DFT results

SbTeSe4 [P2/m] was studied in PET-OMAD-S (machine-learned potential) (remark: doubtful: it includes the strain energy of another functional's geometry), where its energy difference ΔE with respect to the C2/c ordered configuration equals -0.350 meV per atom.
CsRbO<sub>2</sub> [Aem2] (ordered, space group C2, 50% unlike pairs) was studied in DFT (r2SCAN), where its energy difference ΔE with respect to the C2/c ordered configuration equals -0.272 meV per atom.
Within mBEEF, YScTe<sub>4</sub> [C2/m] (remark: doubtful: it includes the strain energy of another functional's geometry) is found to have an energy difference ΔE with respect to the C2/c ordered configuration of 2.720 meV per atom.
Within DFT (r2SCAN), Pb<sub>3</sub>S<sub>2</sub>Te [C2/m] (atomic ordering with Immm symmetry) is found to have an energy difference ΔE with respect to the C2/c ordered configuration of 4.645 meV per atom.
Within DFT-PBEsol, Pb<sub>3</sub>SSe<sub>2</sub> [C2/m] (atomic ordering with Immm symmetry) is found to have an energy difference ΔE with respect to the C2/c ordered configuration of 0.167 meV per atom.
LuInCl<sub>6</sub> [C2/m] was studied in HSE06+D3, where its energy difference ΔE with respect to the C2/c ordered configuration equals 2.047 meV per atom.